Calculated properties

formula & symmetry & case & theory & remark & energy of formation [eV] \\
\hline
Nb2CN & Imm2 & neutral N vacancy, 32-atom cell, from the pure elements & DFT-PBE & - & 3.19 \\
MgSiP$_2$O$_8$ & Amm2, orthorhombic & neutral interstitial oxygen, 24-atom cell, chemical potentials of the pure elements & DFT (r2SCAN) & - & 3.06 \\
CoNiAl & P3m1 & neutral Al vacancy, 27-atom cell, from the pure elements & DFT-PBEsol & - & 1.37 \\
SrCu$_2$Ge$_2$ & I4/mmm, tetragonal & neutral germanium-site vacancy, 25-atom cell, chemical potentials of the pure elements & DFT-PBE & doubtful: it includes the strain energy of another functional's geometry & 1.80 \\
Na$_2$Re$_2$AsP & P4mm, tetragonal & neutral arsenic-site vacancy, referenced to the elemental phases, 24 atoms per supercell, biaxial ε$_∥$ = +3% in (001) & optB88-vdW & doubtful: it includes the strain energy of another functional's geometry & 2.93 \\
ordered Ga$_{0.2}$Al$_{0.8}$P & Cm, monoclinic & neutral phosphorus-site vacancy (site 2 of 5), 30-atom cell, chemical potentials of the pure elements & PET-OMat-S (machine-learned potential) & - & 3.67 \\
ordered In$_{0.5}$Al$_{0.5}$N & Cm, monoclinic & neutral interstitial indium, 36-atom cell, chemical potentials of the pure elements & DFT (r2SCAN) & doubtful: it includes the strain energy of another functional's geometry & 7.59 \\
GeAlAsSe & P4/mmm, tetragonal & neutral arsenic-on-germanium antisite, 32-atom cell, chemical potentials of the pure elements & PET-OMAD-S (machine-learned potential) & - & 0.49 \\
Bi2InSbTe6 & - & neutral Bi vacancy (site 2 of 2) in a sheet, 20-atom cell, from the pure elements & PW91 & doubtful: it includes the strain energy of another functional's geometry & 1.83 \\
Te5Se7 & P1 & neutral Te vacancy (site 2 of 5), 36-atom cell, Se-rich & DFT (r2SCAN) & doubtful: it includes the strain energy of another functional's geometry & 0.57 \\
GaAl$_2$BAs$_4$ & Cm, monoclinic & neutral aluminum-site vacancy (site 2 of 2), 32-atom cell, chemical potentials of the pure elements & DFT-PBEsol & doubtful & 2.46 \\
Nb$_5$Sb$_4$ & I4/m, tetragonal & neutral hydrogen interstitial, 27-atom cell, chemical potentials of the pure elements & SevenNet-0 (machine-learned potential) & - & -0.39 \\